Simulation summary

According to rev-vdW-DF2//r²SCAN+rVV10, the reaction F(g) → F(surface) on initially bare Au(111), after adsorbing 6.9 F per nm² (0.87 nm² cell) (remark: r2SCAN+rVV10 missed its lab check; a rebuilt layer, which a real surface needn't reach) has a mean reaction energy (from zero up to this coverage) of -2.83 eV.

According to rev-vdW-DF2//r²SCAN+rVV10, the reaction 1/2 H2(g) → H(surface) on H/Nb(110) with 6.5 H atoms nm⁻² adsorbed on the originally clean surface (periodic surface cell, 0.92 nm² in area) (remark: r2SCAN+rVV10 missed its lab check) has a mean reaction energy (from zero up to this coverage) of -0.96 eV and a mean reaction energy (from 4.3 per nm² up to this coverage) of -0.98 eV.

At the rev-vdW-DF2//r²SCAN+rVV10 level, the reaction H2O(g) → O(surface) + H2(g) on diamond(100)-(2×1), with one H on each dimer atom, after adsorbing 2.0 O per nm² (1.01 nm² cell) (remark: r2SCAN+rVV10 missed its lab check on metals; a rebuilt layer, which a real surface needn't reach) shows a mean reaction energy (from zero up to this coverage) of 0.68 eV.

At the RPBE//r²SCAN+rVV10 level, the reaction H(g) → H(surface) on H-covered cubic TaN(100) at a coverage of 2.6 H atoms/nm², starting from the clean surface (periodic surface cell, 0.77 nm² in area) (remark: not checked against measurements; r2SCAN+rVV10's magnetism here may be an artefact; the starting surface has a lower form) shows a mean reaction energy (from zero up to this coverage) of -2.52 eV.

According to rev-vdW-DF2//r²SCAN+rVV10, the reaction 1/2 F2(g) → F(surface) on silicon (100) surface, initially bare with p(2×2) buckled dimers, with 13.5 × 10¹⁴ F atoms/cm² adsorbed (periodic surface cell, 1.18 nm² in area) (remark: r2SCAN+rVV10 missed its lab check on metals; a rebuilt layer, which a real surface needn't reach) has a mean reaction energy (from zero up to this coverage) of -4.28 eV and a mean reaction energy (from 10.2 per nm² up to this coverage) of -3.94 eV.

According to RPBE//r²SCAN+rVV10, the reaction HCl(g) → Cl(surface) + 1/2 H2(g) on Ge(111), with one Cl on each top Ge atom, after adsorbing 4.8 Cl per nm² (1.25 nm² cell) (remark: r2SCAN+rVV10 missed its lab check on metals; a rebuilt layer, which a real surface needn't reach) has a mean reaction energy (from zero up to this coverage) of 0.06 eV.

At the r²SCAN+rVV10 level, the reaction 1/2 F2(g) → F(surface) on rearranged bare C54-TiSi2(001) carrying 5.1 adsorbed F per nm² (periodic surface cell, 1.57 nm² in area) (remark: not checked against measurements; a rebuilt layer, which a real surface needn't reach) shows a mean reaction energy (from zero up to this coverage) of -4.59 eV and a mean reaction energy (from 3.8 per nm² up to this coverage) of -4.58 eV.

According to RPBE//r²SCAN+rVV10, the reaction Cl(g) → Cl(surface) on initially bare Co(0001), after adsorbing 1.6 Cl per nm² (0.63 nm² cell) (remark: r2SCAN+rVV10 missed its lab check) has a mean reaction energy (from zero up to this coverage) of -3.19 eV.

According to HSE06//r²SCAN+rVV10, the reaction 1/2 F2(g) → F(surface) on bare AlN(10-10) following fluorine adsorption, 8.6 × 10¹⁴ cm⁻² F added (periodic surface cell, 0.93 nm² in area) (remark: not checked against measurements; a rebuilt layer, which a real surface needn't reach) has a mean reaction energy (from 6.5 per nm² up to this coverage) of -3.24 eV.

At the rev-vdW-DF2//r²SCAN+rVV10 level, the reaction 1/2 S2(g) → S(surface) on initially bare Rh(111), after adsorbing 5.4 S per nm² (0.75 nm² cell) (remark: r2SCAN+rVV10 missed its lab check; r2SCAN+rVV10's magnetism here may be an artefact) shows a mean reaction energy (from zero up to this coverage) of -3.05 eV and a mean reaction energy (from 4.0 per nm² up to this coverage) of -2.96 eV.

According to HSE06//r²SCAN+rVV10, the reaction 1/2 F2(g) → F(surface) on 4H polytype SiC(11-20), adsorbed F coverage 7.5 nm⁻² on the initially clean surface (periodic surface cell, 1.07 nm² in area) (remark: r2SCAN+rVV10 missed its lab check on metals) has a mean reaction energy (from zero up to this coverage) of -4.50 eV and a mean reaction energy (from 3.7 per nm² up to this coverage) of -4.49 eV.

According to rev-vdW-DF2//r²SCAN+rVV10, the reaction S(g) → S(surface) on S/Mo(211) with 6.2 S atoms nm⁻² adsorbed on the originally clean surface (periodic surface cell, 0.97 nm² in area) (remark: r2SCAN+rVV10 missed its lab check; r2SCAN+rVV10's magnetism here may be an artefact) has a mean reaction energy (from zero up to this coverage) of -5.98 eV.

According to rev-vdW-DF2//r²SCAN+rVV10, the reaction N(surface) + 3 HF(g) → 3 F(surface) + NH3(g) on initially bare ZrN(100) after substitution of 1.2 N per nm², each by 3 F (periodic surface cell, 0.84 nm² in area) (remark: not checked against measurements) has a mean reaction energy (from zero up to this coverage) of -4.00 eV.

According to HSE06//r²SCAN+rVV10, the reaction O(surface) + 2 HF(g) → 2 F(surface) + H2O(g) on initially bare tetragonal SrTiO3(001), SrO-ended, after replacing 2.5 O per nm² by 2 F each (1.21 nm² cell) (remark: not checked against measurements) has a mean reaction energy (from zero up to this coverage) of -2.51 eV and a mean reaction energy (from 0.8 per nm² up to this coverage) of -2.46 eV.

At the RPBE//r²SCAN+rVV10 level, the reaction HCl(g) → Cl(surface) + 1/2 H2(g) on bare In0.5Ga0.5As(110) following chlorine adsorption, 4.1 × 10¹⁴ cm⁻² Cl added (periodic surface cell, 1.46 nm² in area) (remark: r2SCAN+rVV10 missed its lab check on metals; a rebuilt layer, which a real surface needn't reach; the alloy is an ordered stand-in) shows a mean reaction energy (from zero up to this coverage) of -0.55 eV.

According to RPBE//r²SCAN+rVV10, the reaction O(surface) + H2S(g) → S(surface) + H2O(g) on rearranged form of bare monoclinic ZrO2(001), after replacing 11.2 O per nm² by S (periodic surface cell, 1.07 nm² in area) (remark: not checked against measurements; a rebuilt layer, which a real surface needn't reach) has a mean reaction energy (from zero up to this coverage) of 0.45 eV and a mean reaction energy (from 8.4 per nm² up to this coverage) of 0.62 eV.

According to RPBE//r²SCAN+rVV10, the reaction O(surface) + Br2(g) → 2 Br(surface) + 1/2 O2(g) on initially clean anatase TiO2(001) after substitution of 5.5 O atoms per nm², each by 2 Br (periodic surface cell, 1.28 nm² in area) (remark: not checked against measurements; a rebuilt layer, which a real surface needn't reach; the starting surface has a lower form) has a mean reaction energy (from zero up to this coverage) of 0.53 eV.

At the rev-vdW-DF2//r²SCAN+rVV10 level, the reaction Br(g) → Br(surface) on bare InP(110) following bromine adsorption, 4.1 × 10¹⁴ cm⁻² Br added (periodic surface cell, 1.47 nm² in area) (remark: r2SCAN+rVV10 missed its lab check on metals; a rebuilt layer, which a real surface needn't reach) shows a mean reaction energy (from zero up to this coverage) of -2.88 eV.

At the HSE06//r²SCAN+rVV10 level, the reaction HCl(g) → HCl(surface, split or whole) on GaN(10-10), with one OH on each top Ga and one H on each top N, after adsorbing 1.0 HCl per nm² (0.99 nm² cell) (remark: not checked against measurements; a rebuilt layer, which a real surface needn't reach) shows a mean reaction energy (from zero up to this coverage) of -1.26 eV.

According to rev-vdW-DF2//r²SCAN+rVV10, the reaction H2O(g) → O(surface) + H2(g) on O/Ir(100) with 0.9 O atoms nm⁻² adsorbed on the originally clean surface (periodic surface cell, 1.18 nm² in area) (remark: r2SCAN+rVV10 missed its lab check) has a mean reaction energy (from zero up to this coverage) of 0.37 eV.

According to (RPA+rSE)@PBEsol//r²SCAN+rVV10, the reaction H2O(g) → O(surface) + H2(g) on bare GaAs(110) following oxygen adsorption, 13.3 × 10¹⁴ cm⁻² O added (periodic surface cell, 1.35 nm² in area) (remark: r2SCAN+rVV10 missed its lab check on metals; a rebuilt layer, which a real surface needn't reach) has a mean reaction energy (from zero up to this coverage) of -0.39 eV.

At the RPBE//r²SCAN+rVV10 level, the reaction O(surface) + Cl2(g) → 2 Cl(surface) + 1/2 O2(g) on initially clean α-Al2O3(1-102) surface with 4.1 O atoms per nm² each replaced by 2 Cl (periodic surface cell, 1.22 nm² in area) (remark: not checked against measurements; a rebuilt layer, which a real surface needn't reach) shows a mean reaction energy (from zero up to this coverage) of -0.25 eV.

According to RPA@PBEsol//r²SCAN+rVV10, the reaction 1/2 Br2(g) → Br(surface) on 9.8 Br atoms nm⁻² on initially bare Si0.5Ge0.5(100) with p(2×2) buckled dimers (periodic surface cell, 1.23 nm² in area) (remark: r2SCAN+rVV10 missed its lab check on metals; a rebuilt layer, which a real surface needn't reach; one random arrangement of the alloy) has a mean reaction energy (from zero up to this coverage) of -1.67 eV.

According to RPBE//r²SCAN+rVV10, the reaction F(g) → F(surface) on initially bare Cu(100), after adsorbing 3.9 F per nm² (1.01 nm² cell) (remark: r2SCAN+rVV10 missed its lab check) has a mean reaction energy (from zero up to this coverage) of -3.63 eV.